Q: What does PBEsol give for a (11-20)-oriented surface of rhombohedral MgZnO2 [R-3m] (7.6 Å thick layer)?
A: The electron affinity is 3.92 eV.

Task: estimate the HSE06@PBE result for a freestanding sheet of Sb4Se3S3.
Answer: electron affinity 4.10 eV

Q: What does PBEsol give for a freestanding sheet of ZnPbCl6?
A: The electron affinity is 6.14 eV.

Task: estimate the revPBE result for a (11-20)-oriented surface of rhombohedral Sn2SeTe [R-3m] (4.3 Å thick layer).
Answer: electron affinity 3.59 eV

Q: What does PBE+D3(BJ) give for a freestanding sheet of monoclinic Sn4S3Se5 [Pm] (layer count 2) (remark: doubtful)?
A: The electron affinity is 5.19 eV.

Task: estimate the PBEsol result for a (001)-oriented surface of orthorhombic SrZrO3 [Pnma] (5.8 Å thick layer).
Answer: electron affinity 1.98 eV

Q: What does LDA give for a (11-20)-oriented surface of wurtzite SiGe [P63mc] (slab thickness 5.9 Å, H-passivated)?
A: The electron affinity is 3.05 eV.

Task: estimate the r2SCAN result for a neutral As vacancy in a sheet of BAs (32-atom host supercell).
Answer: electron affinity 4.69 eV